Calculated properties

Calculations on HoAl3B4O12 in R32, No. 155 with HSE yield a density ρ of 4.47 g/cm³ and a signed distance to the hull of all other phases (positive above) of 11 meV atom⁻¹. With r2SCAN+rVV10, we obtain for InNaS2 in R-3m, No. 166 a density ρ of 4.06 g/cm³, a signed distance to the hull of all other phases (positive above) of -81 meV atom⁻¹ and a cohesive energy (E_coh) of 3.60 eV/atom. With r2SCAN+rVV10, we obtain for AgK5I4 in I4/mmm, No. 139 a density ρ of 3.17 g/cm³, a signed distance to the hull of all other phases (positive above) of 65 meV atom⁻¹ and a cohesive energy (E_coh) of 2.65 eV/atom. Calculations on PtMgPr in P-62m, No. 189 with r²SCAN yield a density ρ of 8.70 g/cm³, a signed distance to the hull of all other phases (positive above) of -45 meV atom⁻¹ and a Fermi-level density of states of 0.78 per eV per atom. With r²SCAN, we obtain for Y2BaSi3O10 in P21/m, No. 11 a density ρ of 4.27 g/cm³, a signed distance to the hull of all other phases (positive above) of -9 meV atom⁻¹ and a cohesive energy (E_coh) of 6.73 eV/atom. Calculations on Cr5Se8 in C2/m with r²SCAN yield a density ρ of 4.96 g/cm³, a signed distance to the hull of all other phases (positive above) of 14 meV atom⁻¹, a cohesive energy (E_coh) of 3.68 eV/atom and a Fermi-level density of states of 0.20 per eV per atom. With r2SCAN+rVV10, we obtain for SnCa2Se4 in Cmmm, No. 65 a density ρ of 4.33 g/cm³, a signed distance to the hull of all other phases (positive above) of 51 meV atom⁻¹ and a cohesive energy (E_coh) of 4.15 eV/atom. Measurements on Cu2FeSnSe4 (I-42m) find a density of 5.59 g/cm³ (tetragonal, X-ray density). With r²SCAN, we obtain for Cu2FeSnSe4 in I-42m a density ρ of 5.58 g/cm³, a signed distance to the hull of all other phases (positive above) of 28 meV atom⁻¹ and a cohesive energy (E_coh) of 3.59 eV/atom. Calculations on TlCuAs in P4/nmm, No. 129 with r²SCAN yield a density ρ of 8.59 g/cm³, a signed distance to the hull of all other phases (positive above) of 19 meV atom⁻¹, a cohesive energy (E_coh) of 2.97 eV/atom and a Fermi-level density of states of 0.39 per eV per atom. With r²SCAN, we obtain for Ga4In2O9 in P-3c1, No. 165 a density ρ of 6.80 g/cm³, a signed distance to the hull of all other phases (positive above) of 51 meV atom⁻¹ and a cohesive energy (E_coh) of 4.74 eV/atom. Calculations on Bi2SrO6 in P-31m, No. 162 with r²SCAN yield a density ρ of 6.92 g/cm³, a signed distance to the hull of all other phases (positive above) of 21 meV atom⁻¹ and a cohesive energy (E_coh) of 4.09 eV/atom. Calculations on In4Pd2Sc in P4/mmm, No. 123 with r²SCAN yield a density ρ of 8.33 g/cm³, a signed distance to the hull of all other phases (positive above) of 19 meV atom⁻¹, a cohesive energy (E_coh) of 3.69 eV/atom and a Fermi-level density of states of 0.37 per eV per atom. Calculations on RuMg8 in C2/m, No. 12 with r²SCAN yield a density ρ of 2.74 g/cm³, a signed distance to the hull of all other phases (positive above) of 79 meV atom⁻¹, a cohesive energy (E_coh) of 2.18 eV/atom and a Fermi-level density of states of 0.49 per eV per atom. Calculations on CuNi3 in Pm-3m, No. 221 with r²SCAN yield a density ρ of 9.30 g/cm³, a signed distance to the hull of all other phases (positive above) of 54 meV atom⁻¹, a cohesive energy (E_coh) of 4.41 eV/atom and a Fermi-level density of states of 0.83 per eV per atom. With r²SCAN, we obtain for Ba3Ti3O6(BO3)2 in P-62m a density ρ of 4.99 g/cm³, a signed distance to the hull of all other phases (positive above) of 14 meV atom⁻¹ and a cohesive energy (E_coh) of 6.55 eV/atom. Calculations on Cu2BeSnTe4 in I-42m with r2SCAN+rVV10 yield a density ρ of 5.97 g/cm³, a signed distance to the hull of all other phases (positive above) of 24 meV atom⁻¹, a cohesive energy (E_coh) of 3.42 eV/atom and a Fermi-level density of states of 0.05 per eV per atom.